Computed values

| Compound | System | Method | Remark | Result |
|---|---|---|---|---|
| an α-In2Se3-type monolayer of In2Se3 | at -1% biaxial strain, uniform polarization reversal at fixed lattice | HSE06 on r2SCAN+rVV10 geometries | not checked against measurements; not at this method's own saddle | switching barrier 50.80 meV per 5-atom cell |
| the gas-phase dissociative electron attachment e⁻ + MoO2Cl(NEtMe) → MoOCl(NEtMe) + O⁻ | - | ωB97M-V//ωB97X-D3(BJ) | not checked against measurements; a ground state's spin is unsure | thermochemical threshold energy at 0 K 4.79 eV |
| reaction MoO2(acac)2* + O* → MoO2(CH3C(O)CC(CH3)O)(acac)* + OH* on Mo(110) | acac: acetylacetonate | rev-vdW-DF2 | this method puts whole depositions too far uphill; close to its periodic image, so may depend on the cell's size | reaction energy (each species adsorbed separately) -0.04 eV |
| gas-phase adduct of MoCl₄ with SiH₂Cl₂ preceding the silylation step that forms Mo(SiHCl₂)Cl₃ and HCl | triplet | ωB97X-D3(BJ) | - | entropy at 298 K and 1 bar relative to the separated reactants -149.1 J/(mol K); Mo-Cl distance (additional bond between the two reactants) 2.71 Å; Mo-Cl Mayer bond order (additional bond between the two reactants) 0.34; total Hirshfeld charge on the first reactant's atoms -0.12 e; net spin population on the first reactant's atoms 1.97 |
| freestanding (001)-oriented HfO₂ thin film 6 cation layers thick, cut from the ferroelectric orthorhombic Pca2_1 phase | polar axis c, with 2 × (O replaced by NH) on each face per 26 Å² cell, faces named by its polarization as cut | HSE06 on r2SCAN+rVV10 geometries | not checked against measurements; the film left that phase as it relaxed, and what it became depends on the search; sensitive to the arrangement of H | vacuum level at the polarization's positive face minus that at its negative face 0.00 eV |
| RuAl(110)-supported Mo_5 cluster (bare support) | lowest heaped or upright form | DFT-PBEsol | - | shortest Mo-Mo distance within the cluster 2.43 Å; shortest distance to a surface Ru atom 2.48 Å; net Bader charge on the cluster 0.16 e; net Hirshfeld spin moment on the cluster 0.0 μB; adhesion energy against the free cluster frozen in this shape (positive if bound) 16.14 eV |
| 4H-silicon carbide | Mn dopant on a Si site (MnSi), on the quasi-cubic site of Si, net spin 3 μB at charge 0 and 4 μB at charge -1 | DD-r2SCAN | from an extrapolated curve; such barriers missed their lab check, and real ones can be far lower | classical capture barrier from the configuration-coordinate curves (electron capture at charge 0) 1.33 eV; classical capture barrier from the configuration-coordinate curves (hole capture at charge -1) 1.57 eV |
| freestanding (011)-oriented ZrO₂ thin film 8 cation layers thick, cut from the ferroelectric orthorhombic Pca2_1 phase | polar axis c, with 3 × (O replaced by NH) on each face per 38 Å² cell | r2SCAN+rVV10 | not checked against measurements; it may have no barrier to the lower form; only metastable | spacing between cation layers 7 and 8 (counted from the polarization's positive face) 1.583 Å |
| N dopant at the O site of amorphous In-Zn-O with cation ratio In:Zn = 2:1 | at an O site originally bonded to In at 2.05 Å, In at 2.11 Å, In at 2.13 Å, Fermi level at the conduction band minimum, against ½N2 and ½O2 | DFT-r2SCAN | a learned potential made the glass; not checked against measurements, and a related check on crystals missed; one site in one model | formation energy (charge +1) 4.90 eV; formation energy (charge -1) 4.37 eV |
| antipolar orthorhombic (Pbca) Hf₀.₅Zr₀.₅O₂ doped with 6.25 cat.% Ga, charge-compensated by oxygen vacancies on 1.56% of the O sites | clamped to the polar phase's (001) plane at +1% biaxial strain, in its own lowest orientation, one quasi-random Hf15Zr15Ga2O63 cell | DFT-PBEsol | not checked against measurements | energy relative to the polar Pca21 film -3.7 meV per formula unit |
| fluorite calcium fluoride | Ni interstitial (Niᵢ), with the pure elements as reservoirs | DFT-HSE06 | a lower state may be missing; the guest may have taken a host atom's site; a hybrid suits this metal reservoir poorly; not checked against measurements | formation energy with Fermi level at valence band top (charge -1) 13.43 eV |
| V_O + H near the interface of a-HfO₂ on a-In₂O₃ | 1.3 Å into the amorphous In2O3 from interface 1 | DFT-r2SCAN | one site in one model; a nearby site is lower; a lower state of another sort isn't counted; a lower structure may be missing; the passivant doesn't stay bonded at the defect; its depth differs with its charge; not checked against measurements | passivation reaction energy (negative if exothermic) exchanging atoms with H2 molecules (Fermi level at mid-gap of amorphous In2O3) -1.72 eV |
| bare W(110) | reaction Hf(NMe2)4 → C8H23HfN4* + H* (by C-H scission; Hf(NMe2)4 = tetrakis(dimethylamido)hafnium) at a full inhibitor layer of CF3COOH (bound by CF3COOH → C2OF3* + O* + ½ H2; 3.4 per nm²), less one molecule per cell,, 1.48 nm² cell | rev-vdW-DF2//r2SCAN+rVV10 | not checked against measurements | transition-state energy (relative to the separated reactants) -1.03 eV; shift of the transition-state energy by the inhibitor (inhibited less uninhibited surface, each at its best site) 2.01 eV |
| transition state for gas-phase ligand exchange between Zn(CH₃)₂ and Si₂H₆ to give ZnH(CH₃) and CH₃SiH₂SiH₃ | singlet path | ωB97X-D3(BJ) | - | Si-C distance (forming bond) 2.22 Å; Si-C Mayer bond order (forming bond) 0.60 |
| amorphous Al₂O₃ surface bearing 7.2 OH groups per nm² | bis(cyclopentadienyl)dihydridomolybdenum adsorbed on a full inhibitor layer of acetic acid (bound by AcOH + OH* → C2H3O2* + H2O; 5.4 per nm²), less one molecule per cell,, 1.11 nm² cell | transition-state theory on optB88-vdW//r2SCAN+rVV10 | not checked against measurements; one patch of a glass that a learned potential made; the reference layer relaxed to a lower form; the slab has a lower form; with estimated vibrations | Arrhenius activation energy of molecular desorption (250 °C) 0.87 eV; log10 of the rate constant of molecular desorption in s⁻¹ (150 °C) 6.7; log10 of the rate constant of molecular desorption in s⁻¹ (250 °C) 8.7; log10 of the rate constant of molecular desorption in s⁻¹ (350 °C) 10.0 |
| atomic N adsorbed on α-cristobalite SiO2(101) with 4.9 Si-CH3 per nm² | coverage 0.61 per nm², reacted: CH3N (with CH3 from the surface, on Si) | r2SCAN+rVV10 | not checked against measurements; other products may be lower | reactive adsorption energy from the gas (negative if exothermic) -3.69 eV |